When HfSe₂(0001) grown on trigonal La₂O₃(0001) is calculated with r²SCAN+rVV10, the interfacial work of separation is 0.384 J/m2, the minimum atom–atom distance between film and substrate is 3.44 Å and the interfacial dipole shift is -0.290 eV.